Computed values

osmium–iridium neutral-atom pair in isolation, lowest-lying state found, measured from the free-atom dissociation limit by scalar-relativistic Hartree-Fock (remark: not checked against measurements) -> pair potential V(r) at r = 0.45 Å 7688.1 eV, pair potential V(r) at r = 0.5 Å 5384.8 eV, pair potential V(r) at r = 0.6 Å 2730.2 eV, pair potential V(r) at r = 0.7 Å 1497.9 eV, pair potential V(r) at r = 0.8 Å 857.8 eV, pair potential V(r) at r = 0.9 Å 504.5 eV
isolated system of two neutral lutetium atoms, lowest-lying state found, measured from the free-atom dissociation limit by scalar-relativistic PBE0 (remark: not checked against measurements) -> pair potential V(r) at r = 0.9 Å 425.6 eV, pair potential V(r) at r = 1 Å 253.1 eV, pair potential V(r) at r = 1.1 Å 154.8 eV, pair potential V(r) at r = 1.2 Å 97.68 eV, pair potential V(r) at r = 1.3 Å 62.30 eV, pair potential V(r) at r = 1.4 Å 40.33 eV